A surface Co atom (bonded to 7 Si, and to Zr of the adsorbate; 0.6 Å below the adsorbate-free surface's top heavy atom; one of 3 alike) beside intact adsorbed Zr(NMe2)4 on Si-terminated bare CoSi2(111) surface (outermost trilayer Si-Co-Si) (θ = 0.91 nm⁻²) was studied in r2SCAN ΔSCF on r2SCAN+rVV10 geometries (remark: its lab check passed, but had no case like this; its calibration, in a metal, may not carry over), where its Co 2p3/2 core-electron binding energy (CEBE) from E_F on a scale anchored to one measured line equals 778.38 eV. Within r2SCAN ΔSCF on r2SCAN+rVV10 geometries, a surface Co atom (bonded to 9 Co, and to Al of the adsorbate; level with the adsorbate-free surface's top heavy atom; one of 3 alike) beside reacted AlMe2Cl (split into CH3Al (on Co), CH3 (on Co) and Cl (on Co)) on bare Co(0001) (coverage 1.19 per nm²) (remark: its lab check passed, but had no case like this; its calibration, in a metal, may not carry over; other products may be lower; about the mean of a spin-split line) is found to have a Co 2p3/2 core-electron binding energy (CEBE) from E_F on a scale anchored to one measured line of 778.37 eV.